Within DFT-r2SCAN, cleavage along a (10-10) plane doped with P at N sites in tantalum(III) nitride (TaN) [P-6m2] (WC-type structure, 2.95 P per nm² or 1 per 4 primitive cells of the plane, neutral cell, cut between atomic planes 1.70 Å apart, with N outermost on one side and Ta on the other) (remark: r2SCAN probably overstates the clean faces' magnetism; the guest affects this cut only indirectly) is found to have a rigid separation energy (at a rigid opening of 0.25 Å) of 0.702 J/m², a rigid separation energy (at a rigid opening of 0.45 Å) of 1.809 J/m², a rigid separation energy (at a rigid opening of 0.51 Å) of 2.166 J/m², a rigid separation energy (at a rigid opening of 0.65 Å) of 2.989 J/m², a rigid separation energy (at a rigid opening of 0.9 Å) of 4.274 J/m² and a rigid separation energy (at a rigid opening of 1.4 Å) of 5.730 J/m².

Within DFT-r2SCAN, brittle cleavage parallel to the (110) crystallographic plane of barium zirconium oxide (BaZrO3) [Pm-3m] (cubic perovskite structure, a cut that shares one atomic plane's atoms between the two sides, with O outermost on both sides) (remark: this cut was chosen for its relaxed work, and a flat one may break fewer bonds) is found to have a rigid separation energy (at a rigid opening of 0.15 Å) of 0.116 J/m², a rigid separation energy (at a rigid opening of 0.3 Å) of 0.404 J/m², a rigid separation energy (at a rigid opening of 0.45 Å) of 0.787 J/m², a rigid separation energy (at a rigid opening of 0.6 Å) of 1.211 J/m², a rigid separation energy (at a rigid opening of 0.8 Å) of 1.778 J/m² and a rigid separation energy (at a rigid opening of 1.05 Å) of 2.423 J/m².

Within DFT-r2SCAN, cleavage through a sheet of Pd on Mo sites in the (100) plane of Mo [Im-3m] (2.52 Pd per nm² or 1 per 4 primitive cells of the plane, neutral cell, cut between atomic planes 1.58 Å apart) (remark: r2SCAN probably overstates the clean faces' magnetism) is found to have a rigid separation energy (at a rigid opening of 0.25 Å) of 0.352 J/m², a rigid separation energy (at a rigid opening of 0.45 Å) of 0.969 J/m², a rigid separation energy (at a rigid opening of 0.65 Å) of 1.698 J/m², a rigid separation energy (at a rigid opening of 0.9 Å) of 2.612 J/m², a rigid separation energy (at a rigid opening of 1.4 Å) of 4.135 J/m² and a rigid separation energy (at a rigid opening of 2.2 Å) of 5.518 J/m².

Cleavage along a (10-10) plane doped with Cd at Al sites in aluminium nitride (AlN) [P6_3mc] (wurtzite structure, 1.62 Cd per nm² or 1 per 4 primitive cells of the plane, neutral cell, cut between atomic planes 1.79 Å apart, with Al and N outermost on both sides) was studied in DFT-r2SCAN, where its rigid separation energy (rigidly separated, far apart) equals 5.488 J/m².